{"formula": "aqueous [Ti(C3H5O3)(OH)(H2O)3]²⁺", "case": "distorted octahedral, singlet, ligand bound by 1 alcohol O and 1 carboxyl O, protonated at carboxyl O; ligand, in any protonation state: L-lactate", "xc": "ωB97M-V/SMD//B3LYP-D4 with no outer waters", "Wiberg bond order from Ti to the ligand's alcohol O": 1.11, "Wiberg bond order from Ti to the ligand's carboxyl O": 0.29, "Wiberg bond order from Ti to hydroxide": 1.26, "lowest Wiberg bond order from Ti to water": 0.36, "highest Wiberg bond order from Ti to water": 0.40}